{"compound": "Cu₂MgZn₄", "space_group": "I4/mmm", "method": "r2SCAN", "electronic density of states at the Fermi level N(EF) [per eV per atom]": 0.30}
{"compound": "Mn7CrO16", "space_group": "P2/m", "method": "r2SCAN+U", "valence-band hole effective mass at an angle of 5° to a [m_0]": 2.9, "mh* along b [m_0]": 10, "m* of holes at 5° from the normal to (001) [m_0]": 23}
{"compound": "AsPSb₂Sr₆", "space_group": "P2₁/c", "method": "r2SCAN+rVV10", "hull distance [meV per atom]": 10, "E_coh per atom [eV per atom]": 3.67, "density ρ [g/cm^3]": 3.95, "energy of formation including the spin-orbit interaction [eV per atom]": -1.282}
{"compound": "NbRhRuZn", "space_group": "F4̄3m", "method": "r2SCAN", "occupation n_3d per Zn atom": 9.9, "EF-referenced center of mass of the occupied Zn 3d partial DOS [eV]": -7.40}
{"compound": "GeLi₂Se₃", "space_group": "Cc", "method": "HSE06", "calculated band-gap energy [eV]": 2.21}
{"compound": "Li2TlPuO6", "space_group": "R3", "method": "r2SCAN", "Pu-projected spin moment magnitude from a calculation with spin-orbit coupling [Bohr magnetons]": 1.09}
{"compound": "ThOBr", "space_group": "R-3m", "method": "HSE06", "calculated direct gap Eg^dir [eV]": 1.44, "calculated electronic band gap Eg with SOC included [eV]": 1.41, "calculated lowest direct energy gap with spin–orbit effects [eV]": 1.45}
{"compound": "Au₃Hf₂Pt₃", "space_group": "R32", "method": "r2SCAN", "PDOS(EF) of hafnium 5d orbitals per eV per atom of Hf": 0.65, "PDOS(EF) of platinum 5d orbitals per eV per atom of Pt": 0.28, "PDOS(EF) of gold 5d orbitals per eV per atom of Au": 0.095}
{"compound": "In₃Ni₂", "space_group": "P3̄m1", "method": "r2SCAN", "electronic density of states at the Fermi level N(EF) [per eV per atom]": 0.31}
{"compound": "InSr₅Zn₄", "space_group": "P4/mmm", "method": "r2SCAN", "cell volume per atom [A^3/atom]": 30.1}
{"compound": "CaIr₂Ti₂", "space_group": "I4/mmm", "method": "r2SCAN", "average interband ε₂ between 800 and 2500 nm": 22}
{"compound": "Na3CuH4", "space_group": "Pmn21", "method": "r2SCAN", "effective mass of electrons [m_0]": 0.71}